## SrCaTi2O6 in I4mm
PBE results
formation energy from the elements: -3.14 eV per atom

## ordered WS₁.₅Te₀.₅ in Imm2, orthorhombic
optB88-vdW results
remark: doubtful: it includes the strain energy of another functional's geometry
formation energy from the elements: -0.72 eV per atom

## ordered Mg₀.₂₅Cd₀.₂₅Zn₀.₅Te in P3m1, trigonal
PBE results
formation energy from the elements: -0.54 eV per atom

## TaVMoO₈ (tantalum vanadium molybdenum oxide) in P1, triclinic, P1-ordered, unlike-pair fraction 100%
r²SCAN results
formation energy from the elements: -2.49 eV per atom

## CuZnAlSb₂ (copper zinc aluminum antimonide) in Pmmm, orthorhombic
LDA results
formation energy from the elements: 0.24 eV per atom

## CdRe₆GeC₂ in P4/mmm, tetragonal
MS2 results
remark: doubtful: it includes the strain energy of another functional's geometry
formation energy from the elements: 0.63 eV per atom

## ordered Ba₀.₅Ca₀.₅TiO₃ in Pmm2, orthorhombic
r²SCAN results
remark: doubtful: it includes the strain energy of another functional's geometry
formation energy from the elements: -3.42 eV per atom

## Cs₂CrS₂ (cesium chromium sulfide) in Ibam, orthorhombic
PBEsol results
formation energy from the elements: -0.84 eV per atom